Calculated properties

formula	system	method	remark	generalized stacking fault energy (enthalpy) relative to AbA BcB [meV per unit cell]
MoSSe (S-Mo-Se upward) atop MoSSe (Se-Mo-S upward) in the stacking halfway from AbA BcB to AbA CaC	under a vertical pressure of 1 GPa, sites lettered from the bottom, anions in capitals	HSE06-D3(BJ) on r2SCAN+rVV10 geometries	not checked against measurements; sensitive to the layer spacing, which this method didn't relax	31.80